DFT results

[r²SCAN+rVV10] stibnite (antimony sulfide): density = 4.31 g/cm³, energy of cohesion = 3.26 eV atom⁻¹ [expt.: density = 4.6 g/cm³ (293 K), cohesive energy = 3.12 eV per atom (heats of formation)]
[r2SCAN] TlLaHf2S6 (C2/m, No. 12): shear modulus = 17 GPa, Young's modulus E = 42 GPa
[r²SCAN+rVV10] NaRuIF5 (P-1, No. 2): density = 4.38 g/cm³, energy relative to competing phases = 40 meV/atom, energy of cohesion = 3.72 eV atom⁻¹
[r²SCAN+rVV10] RbSnCl3 (rubidium tin trichloride) (P21/c, No. 14): calculated band gap = 3.14 eV
[r²SCAN+D4] AsS3 (C2): E_form = -0.08 eV atom⁻¹
[r²SCAN+U] KBaMnFe3O7 (P63, No. 173): density = 5.05 g/cm³, energy relative to competing phases = 76 meV/atom
[r²SCAN+U linear response] wurtzite MnO (P63mc), transition: Néel: Weiss constant θ from linear-response Jij = -840 K [expt.: MnO (fcc, Fm-3m): Curie-Weiss temperature = -610 K]
[r²SCAN+U+rVV10] FeF4 (iron tetrafluoride) (I4/m, No. 87): site magnetic moment (max.) = 3.20 Bohr magnetons, saturation magnetic polarisation Js = 0.00 T, energetic preference for ferromagnetism over the lowest-lying alternative ordering = -59.5 meV per magnetic atom